Simulation summary

| Compound | Space group | Method | Reciprocal of the direction-averaged inverse hole effective mass [m0] |
|---|---|---|---|
| Pb2HfSnO6 | Pmm2 | r2SCAN | 0.677 |